Simulation summary

We ran rMS-RPBEl on MoScN3 (No. 40) (+1.5% biaxial strain in the (100) plane) and found that its E_strained − E_unstrained is 2.567 meV atom⁻¹ and its mean in-plane stress σ∥ (positive = tensile) is 2.421 GPa.

When Ag3CuCl4 (I-42m) (+3.6% biaxial strain in the (100) plane, other dimensions held) is calculated with DFT (PBEsol), the E_strained − E_unstrained is 15.51 meV atom⁻¹ and the mean in-plane stress σ∥ (positive = tensile) is 2.707 GPa.

When Ga2AlBP4 (R3m) (-1.5% biaxial strain in the (11-20) plane) is calculated with GFN1-xTB (tight binding), the E_strained − E_unstrained is 4.431 meV atom⁻¹ and the mean in-plane stress σ∥ (positive = tensile) is -2.445 GPa.

We ran PET-OMAD-S (machine-learned potential) on AlScBi2O6 (No. 146) (-0.75% biaxial strain in the (0001) plane) and found that its E_strained − E_unstrained is 1.522 meV atom⁻¹ and its mean in-plane stress σ∥ (positive = tensile) is -2.600 GPa.

When GaInN2 (No. 122) (+0.5% biaxial strain in the (001) plane) is calculated with DFT (PBEsol), the E_strained − E_unstrained is 0.355 meV atom⁻¹ and the mean in-plane stress σ∥ (positive = tensile) is 0.897 GPa.

We ran MACE-MPA-0+D3(BJ) (machine-learned potential) on TiZrSnS6 (Cm) (-1.6% biaxial strain in the (001) plane) and found that its E_strained − E_unstrained is 3.873 meV atom⁻¹ and its mean in-plane stress σ∥ (positive = tensile) is -1.917 GPa.

When BaSiN2 (I-42d) (+2.4% biaxial strain in the (110) plane) is calculated with BLYP, the E_strained − E_unstrained is 7.529 meV atom⁻¹ and the mean in-plane stress σ∥ (positive = tensile) is 3.185 GPa.

We ran DFT-LDA on Ga2AsSb (No. 156) (+1.2% uniaxial strain along [11-20]) and found that its E_strained − E_unstrained is 0.981 meV atom⁻¹ and its axial stress under uniaxial loading (tensile positive) is 1.099 GPa.

We ran PET-OMat-S (machine-learned potential) on Pd4Se (No. 114) (-3% biaxial strain in the (001) plane) and found that its E_strained − E_unstrained is 11.13 meV atom⁻¹ and its mean in-plane stress σ∥ (positive = tensile) is -3.273 GPa.

When CuAuSn (I4/mmm) (+1% biaxial strain in the (001) plane) is calculated with PET-OMAD-S (machine-learned potential), the E_strained − E_unstrained is 1.386 meV atom⁻¹ and the mean in-plane stress σ∥ (positive = tensile) is 1.195 GPa.

When CdNaPO4 (No. 82) (+3% biaxial strain in the (100) plane) is calculated with DFT-LDA, the E_strained − E_unstrained is 5.622 meV atom⁻¹ and the mean in-plane stress σ∥ (positive = tensile) is 2.016 GPa.

When lithium niobite (NbLiO2) (+2.4% biaxial strain in the (11-20) plane) is calculated with r2SCAN meta-GGA, the E_strained − E_unstrained is 11.36 meV atom⁻¹ and the mean in-plane stress σ∥ (positive = tensile) is 7.998 GPa.

We ran DFT (PBEsol) on GaIn3As4 (No. 115) (-0.75% biaxial strain in the (110) plane) and found that its E_strained − E_unstrained is 0.666 meV atom⁻¹ and its mean in-plane stress σ∥ (positive = tensile) is -0.574 GPa.

When BaSeBr (Immm) (-3% uniaxial strain along [010]) is calculated with SevenNet-0 (machine-learned potential), the E_strained − E_unstrained is 2.050 meV atom⁻¹ and the axial stress under uniaxial loading (tensile positive) is -0.591 GPa.

When bromellite (BeO) (+2% biaxial strain in the (10-10) plane, other dimensions held) is calculated with DFT (PBEsol), the E_strained − E_unstrained is 8.522 meV atom⁻¹ and the mean in-plane stress σ∥ (positive = tensile) is 10.02 GPa.

We ran r²SCAN+D3(BJ)-ATM on MoSiGe (No. 153) (+0.75% biaxial strain in the (0001) plane) and found that its E_strained − E_unstrained is 1.857 meV atom⁻¹ and its mean in-plane stress σ∥ (positive = tensile) is 2.788 GPa.